Calculated properties

When Al3GaInN5 in Imm2 is calculated with PET-OMat-S+D3(BJ) (machine-learned potential), the min. optical phonon freq. at Γ (imag. as negative) is -159.3 1/cm.

When tetragonal Mg2SrH6 in P4/mmm, tetragonal (at 4 GPa) is calculated with N12, the min. optical phonon freq. at Γ (imag. as negative) is 178.4 1/cm, the average ε∞ is 3.704, the long-wavelength index of refraction (isotropic average) is 1.925 and the birefringence Δn (ne − no) is -0.133.

We ran r2SCAN on B2 RhMn (under biaxial strain of +2.4% in the (110) plane) and found that its min. optical phonon freq. at Γ (imag. as negative) is 203.6 1/cm.

We ran LDA on WO3 in Pm-3m (+4.5% shear strain between [001] and [110]) and found that its min. optical phonon freq. at Γ (imag. as negative) is -255.0 1/cm.